Simulation summary

formula & case & theory & remark & result \\
\hline
a-Al2O3/a-InGaZnO4 stack & O atom (bonded to 2 Al at 1.70 to 1.77 Å with an angle of 133°; 2.2 Å from the defect's centre; 2.2 Å into the amorphous Al2O3 from the interface) at an O vacancy (charge 0; 0.4 Å into the amorphous Al2O3 from the interface) in a stack & PBEsol ΔSCF on HSE06 geometries & atoms' shifts narrowly missed their lab check; one small model of the interface; includes a wider rearrangement of the stack & final-state (screening) part of the O 1s shift (relative to the mean line inside the amorphous Al2O3 without the defect) -0.48 eV \\
hydroxylated wurtzite ZnO(0001) (5.6 bridging OH/nm²) & surface O atom (bonded to H and Zn; accepting 2 H bonds from O; 0.6 Å above the adsorbate-free surface's top heavy atom) beside intact adsorbed H2O, coverage 0.92 per nm² & r²SCAN ΔSCF on r²SCAN+rVV10 geometries & the slab has an unscreened polarization field; a bond of the surface opens & final-state (screening) part of the O 1s shift (relative to the substrate's own line) 1.35 eV \\